## RuCo4NiTi2 [R-3m]
DFT-PBEsol results
V/N: 11.9 Å³/atom

## Sc2FeCo3 [R-3m, rhombohedral]
DFT-PBEsol results
elastic stiffness coefficient c13: 60.95 GPa
elastic stiffness coefficient c33: 211.4 GPa
elastic stiffness coefficient c44: 53.31 GPa
largest on-site spin moment: 1.948 μ_B
Voigt-Reuss-Hill Poisson ratio ν_VRH: 0.272
polycrystalline P-wave velocity: 5.344 km s⁻¹

## MgCu7S5Se3 [P3m1, trigonal]
SevenNet-0 (machine-learned potential) results
remark: without LO-TO splitting
top zone-centre optical mode: 333 cm-1

## Mo4CrSi3 [I4/mcm, tetragonal], (100)-plane biaxial strain: +1%
DFT-r2SCAN results
N(E) within ~0.4 eV of EF: 0.673 states/eV per atom
total energy per atom referenced to zero strain: 3.785 meV/atom
mean biaxial stress (tension positive): 4.464 GPa

## AuGeSb [F-43m]
DFT-r2SCAN results
density ρ: 9.259 g/cm³
average nearest-neighbour interatomic distance: 2.835 Å
lattice constant a: 6.548 Å
⟨dNN⟩ (Ge site, 4-fold coordination): 2.835 Å

## Pd5Ni7 [Cmmm]
DFT-PBEsol results
wavenumber of the lowest-lying optical phonon at the Brillouin zone centre (negative if imaginary): 78.64 cm-1

## AgSn4 [Ccce, orthorhombic]
SevenNet-l3i5 (machine-learned potential) results
E_form: 0.02 eV/atom

## AuS2Br [C222_1, orthorhombic]
DFT (LDA) results
remark: doubtful: it relaxed to a cell whose proportions differ from the given one's by over 8%
wavenumber of the lowest-lying optical phonon at the Brillouin zone centre (negative if imaginary): 25.91 cm-1

## V9Nb2 [C2/m, monoclinic]
DFT-PBEsol results
V/N: 13.8 Å³/atom

## MnFeCo3Ni3 [P4mm, tetragonal]
WC results
N(E) within ~0.2 eV of EF: 1.235 states/eV per atom
spin polarisation near the Fermi level: 2.40 %
largest on-site spin moment: 2.623 μ_B

## Fr4HgP2 [R-3m]
DFT-r2SCAN results
effective mass of electrons: 0.25 mₑ

## CaAgTeF [P4/nmm, tetragonal], +0.5% strain applied along the [001] axis
DFT-HSE06 results
effective mass of electrons: 0.24 mₑ

## MgCdS2 [P4/mmm, tetragonal], fixed MgCdSe2 cell
DFT-r2SCAN results
bulk modulus B: 43 GPa

## Rb2SnPbAsBi [P3m1], P3m1 order with 50% unlike pairs
PET-OMat-S (machine-learned potential) results
E_form: -0.28 eV/atom

## Na2MoOCl5 [I4mm, tetragonal]
LAK results
largest on-site spin moment: 0.924 μ_B

## KFeAlH6 [P312, trigonal]
DFT-PBEsol results
E_form: -0.25 eV/atom

## Pt5Ni [P4/mmm, tetragonal], FM
DFT-HSE06 results
remark: doubtful: it includes the strain energy of another functional's geometry
E_form: -0.15 eV/atom

## LuAlB2O6 [R-3]
DFT (LDA) results
effective mass of electrons: 1.37 mₑ

## Sn5Se4Te [Immm, orthorhombic], fixed Pb5Se4Te cell
DFT-PBEsol results
theoretical band gap Eg: 0.00 eV
lab value: unstrained SnSe0.8Te0.2 (alloy, Pnma): optical gap = 0.6 eV (298 K, Te content approximately 20%, near solubility limit)

## Tl2TaSBr5 [I4mm, tetragonal]
EV93 results
effective mass of electrons: 1.26 mₑ

## Sr2MoCdO6 [Fm-3m]
r2SCAN+D3(BJ) results
theoretical band gap Eg: 2.49 eV

## KUF6 [R-3, rhombohedral]
DFT-PBEsol results
density ρ: 4.826 g/cm³
average nearest-neighbour interatomic distance: 2.172 Å
lattice constant a: 7.652 Å
c-axis lattice parameter: 7.963 Å
⟨dNN⟩ (K site, 12-fold coordination): 3.025 Å

## Ag7Bi3 [C2/m, monoclinic]
DFT-PBEsol results
bulk modulus B: 85 GPa

## Li2NbVTe4 [P-6m2]
PET-OMat-S (machine-learned potential) results
bulk modulus B: 43 GPa

## VGe2 [P6222], +2% biaxial strain in the (0001) plane, other dimensions held
MGGAC results
remark: doubtful: the average over energy may be far from the value at the Fermi level itself, and can even change the other way
N(E) within ~0.2 eV of EF: 0.550 states/eV per atom

## CI5NS2 [P-1, triclinic]
r2SCAN+D3(BJ) results
remark: doubtful: two programs disagree under rev-vdW-DF2
reciprocal of the direction-averaged inverse hole effective mass: 3.806 mₑ

## HfPdCdAl [F-43m, cubic]
MS-PBEl results
E_form: -0.41 eV/atom

## Li3ReH6 [Fm-3m, cubic]
DFT-r2SCAN results
E_form: -0.12 eV/atom

## Hf3TiRh4Si4 [Cm]
PET-OMAD-S (machine-learned potential) results
vt (polycrystal): 2.901 km s⁻¹
elastic Debye temperature θD: 390.1 K

## Cd3STe2 [Imm2, orthorhombic], -3% equibiaxial strain in (001), other strain components zero
SOGGA results
reciprocal of the direction-averaged inverse hole effective mass: 0.167 mₑ
total energy per atom referenced to zero strain: 20.33 meV/atom
mean biaxial stress (tension positive): -3.564 GPa

## Hf2WS2Se4 [P3m1, trigonal], +2.4% strain applied along the [1-100] axis
r2SCAN+rVV10 results
total energy per atom referenced to zero strain: 5.216 meV/atom
uniaxial tensile stress (negative in compression): 3.127 GPa

## Sc4AgNi2Cd [R-3m]
DFT-r2SCAN results
density ρ: 5.891 g/cm³
average nearest-neighbour interatomic distance: 2.841 Å
lattice constant a: 4.687 Å
c-axis lattice parameter: 23.00 Å
⟨dNN⟩ (Cd site, 8-fold coordination): 2.897 Å